Computed values

1. zinc-blende SiGe in F-43m, B on Ge's site next to interstitial H, an ordered alloy, charge 0, C3v symmetry, local vibrational mode: the 4th highest of 6, a bend or wag of H across its bonds to B and Si, 2-fold degenerate: r²SCAN harmonic wavenumber 463 cm-1
2. β-phase Si3N4 (0001) surface with areal densities of 6.0 NH2/nm² and 6.0 NH/nm², band of the symmetric N-H stretch of hydrogen-bonded NH2 bonded to Si (the lower in wavenumber of 2 such; 2 modes per cell) at the reacting site after the step N-MoF5* + NH3 → N-MoF4(NH2)* + HF (earlier: MoF6 binds at N-H and loses F as HF; one surface proton had also moved), A_cell = 1.5 nm²: r2SCAN+rVV10 (remark: such values missed their lab check in r2SCAN+rVV10; the product may have lower forms) harmonic wavenumber (intensity-weighted mean) 3473 cm-1, harmonic wavenumber with D in place of H 2511 cm-1
3. molybdenite (molybdenum disulfide) in P6_3/mmc, complex formed by a niobium atom occupying a molybdenum lattice site and a hydrogen interstitial defect, 2H polytype, at the measured lattice, charge 0, Cs symmetry, local vibrational mode: the 3rd highest of 3, a bend or wag of H across its bond to S: r²SCAN (remark: the structure may be metastable in r2SCAN; may lie within the host's longitudinal optical band) harmonic wavenumber 481 cm-1
4. gaseous AlBrI2⁻, doublet, anion of: bromodiiodoaluminium: ωB97X-D3(BJ) harmonic wavenumber (mode 1 of 6 in ascending order) 58 cm-1, harmonic wavenumber (mode 2 of 6 in ascending order) 66 cm-1, harmonic wavenumber (mode 3 of 6 in ascending order) 101 cm-1, harmonic wavenumber (mode 4 of 6 in ascending order) 268 cm-1, harmonic wavenumber (mode 5 of 6 in ascending order) 332 cm-1, harmonic wavenumber (mode 6 of 6 in ascending order) 366 cm-1
5. α-alumina in R-3c, complex formed by a carbon atom occupying an aluminum lattice site and an aluminum monovacancy, charge -2, C3 symmetry, local vibrational mode: the 2nd highest of 2, mostly of atoms other than the defect's C: r²SCAN (remark: its lab check passed, but had no case like this) harmonic wavenumber 1089 cm-1
6. amorphous SiO2 surface with 4.1 OH groups per nm², band of the bend of OH bonded to Si (mixed with the Si-O stretch of OH bonded to Si; motion of the slab's own bonds; the 3rd highest in wavenumber of 3 such; one mode per cell) at the reacting site before the step O-H* + Si(nPr)(OMe)3 → O-Si(nPr)(OMe)2* + MeOH, A_cell = 1.5 nm²: GGA-PBEsol (remark: such values missed their lab check in r2SCAN+rVV10; one small patch, and a learned potential made the glass; less sure, as it couples to atoms that were held) harmonic wavenumber 812 cm-1
7. 4H-silicon carbide in P6_3mc, complex formed by the carbon self-interstitial and a nitrogen interstitial defect, 4H polytype, charge +1, Cs symmetry, local vibrational mode: the 3rd highest of 5: r²SCAN harmonic wavenumber 1266 cm-1, harmonic wavenumber (¹³C in place of ¹²C at the defect's C) 1262 cm-1, harmonic wavenumber (¹⁵N in place of ¹⁴N at the defect's N) 1256 cm-1, harmonic wavenumber (¹³C in place of ¹²C at a C 1.34 Å from the defect's C) 1235 cm-1
8. otherwise clean Si(001)-(2×1) surface, band of the bend of SiH bonded to Ge and two Si (the lower in wavenumber of 2 such; one mode per cell) at the reacting site before the step H* + Cl* → HCl(g) (at the two atoms of one dimer (Si-H and Ge-Cl)), A_cell = 2.4 nm²: rev-vdW-DF2 harmonic wavenumber 559 cm-1
9. monoclinic hafnium oxide, nitrogen atom occupying an oxygen lattice site, charge +2, at a 3-fold site of O, C1 symmetry, local vibrational mode: the only one, mainly a stretch of O-N: r²SCAN (remark: its lab check passed, but had no case like this) harmonic wavenumber 966 cm-1, harmonic wavenumber (¹⁵N in place of ¹⁴N at the defect's N) 949 cm-1, harmonic wavenumber (¹⁸O in place of ¹⁶O at an O 1.41 Å from the defect's N) 943 cm-1
10. zinc oxide, nitrogen atom occupying an oxygen lattice site, charge -1, C3v symmetry, local vibrational mode: the 2nd highest of 3, mainly a stretch of Zn-N: PBEsol at r2SCAN's lattice (remark: its lab check passed, but had no case like this) harmonic wavenumber 609 cm-1
11. AlN(10-10) passivated with one NH2 group on every outermost Al and one H atom on every outermost N, band of the symmetric N-H stretch of weakly hydrogen-bonded NH2 bonded to Al (6 modes per cell) at the reacting site before the step N-H* + MoO2Cl2 → N-MoO2Cl* + HCl, A_cell = 0.9 nm²: GGA-PBEsol harmonic wavenumber (intensity-weighted mean) 3304 cm-1
12. monoclinic HZO in Pc, complex formed by an yttrium atom occupying a zirconium lattice site and a hydrogen interstitial defect, polar orthorhombic phase, Hf and Zr in alternate (001) planes, charge -2, C1 symmetry, local vibrational mode: the 3rd highest of 3: PBEsol at r2SCAN's lattice harmonic wavenumber (96-site cell, one k-point) 1048 cm-1
13. H-covered Ge(001)-2×1, band of the bend of H bonded to two Ge (mixed with the bend of GeH bonded to two Ge; the higher in wavenumber of 2 such; one mode per cell) at the reacting site after the step H* + H* → H2(g) (with both atoms from the first of two neighbouring top atoms that aren't dimerised (GeH-H and GeH-H); each site atom also has an outer H), 2.6 nm² cell: rev-vdW-DF2 (remark: the product may have lower forms) harmonic wavenumber 700 cm-1
14. gaseous TiCl(OH)⁺, doublet, cation of: chloro(hydroxo)titanium: ωB97X-D3(BJ) harmonic wavenumber (mode 1 of 6 in ascending order) 98 cm-1, harmonic wavenumber (mode 2 of 6 in ascending order) 432 cm-1, harmonic wavenumber (mode 3 of 6 in ascending order) 479 cm-1, harmonic wavenumber (mode 4 of 6 in ascending order) 514 cm-1, harmonic wavenumber (mode 5 of 6 in ascending order) 897 cm-1, harmonic wavenumber (mode 6 of 6 in ascending order) 3846 cm-1
15. hydroxylated (-111) surface of monoclinic ZrO2 with 2.3 terminal OH/nm², 2.3 bridging OH/nm² and 2.3 H2O/nm², band of the Zr-O stretch of OH bonded to Zr (3 modes per cell), A_cell = 1.3 nm²: GGA-PBEsol (remark: such values missed their lab check in r2SCAN+rVV10; less sure, as it couples to atoms that were held) harmonic wavenumber (intensity-weighted mean) 461 cm-1
16. hydroxyl-bearing (111) face of In2O3 (bixbyite structure) with 3.4 OH per nm² in bridging sites, gain peak (mostly the symmetric C-H stretch of CH3 bonded to Si; the lower in wavenumber of 2 such) in the infrared difference spectrum (after less before, reacting groups only, field normal to the surface, 20 cm-1 line width) of the step O-H* + SiMe3(NMe2) → O-SiMe3* + HNMe2, A_cell = 1.8 nm²: r2SCAN+rVV10 (remark: such values missed their lab check in r2SCAN+rVV10; noisy force constants; the product may have lower forms) harmonic wavenumber 2966 cm-1